* NbSn2Se6 (niobium tin selenide) (space group #12), on the lattice of NbPt2Se6: PBE+D3(BJ) electronic density of states near the Fermi level (within about 0.2 eV) 0.290 states/eV per atom
* CoPdO2 (cobalt palladium oxide) (space group #166), on the lattice of CoNiO2: PBEsol electronic density of states near the Fermi level (within about 0.2 eV) 0.890 states/eV per atom, average v_F 1.549 10⁵ m/s, spin polarisation near the Fermi level -49.71 %, maximum local spin moment 0.472 μB